According to PBEsol ΔSCF on r2SCAN+rVV10 geometries, a surface O atom (bonded to 2 Si; 2.8 Å below the adsorbate-free surface's top heavy atom) beside reacted ClF3 (split into ClF (with no bond to the surface), CH3F (with CH3 from the slab, with no bond to the surface) and F (on Si)) on a-SiO₂ (4.1 Si-CH₃/nm²) (adsorbed at an areal density of 0.69/nm²) (remark: its lab check passed, but had no case like this; one small patch, and a learned potential made the glass; other products may be lower) has an O 1s binding energy (referenced to the vacuum level of the adsorbate-free surface, calibrated to one measured line) of 537.38 eV and an O 1s core-level shift with respect to the substrate line of 0.08 eV.